Within DFT (LDA), ZrNbCN [I41md] is found to have a formation energy of -1.3 eV atom⁻¹.

Within MACE-MPA-0 (machine-learned potential), Ir2B [Fm-3m] is found to have a formation energy of 0.0 eV atom⁻¹.